| Compound | Space group | Theory | Result |
|---|---|---|---|
| RbPuTeBr<sub>2</sub> | Cmcm, orthorhombic | r2SCAN+rVV10 | electron density-of-states effective mass 1.3 m_0; effective density of states for electrons at T = 300 K 3.7e+19 cm⁻³; gap to the next-higher conduction band in the same spin channel 0.13 eV; energy distance to the bottom of the conduction band of opposite spin 0.87 eV; effective mass of holes 0.89 m_0; hole DOS effective mass 1.3 m_0 |
| CsCdMnCl5 | C2/c | r2SCAN+U+rVV10 | volume per atom 29.8 Å3/atom |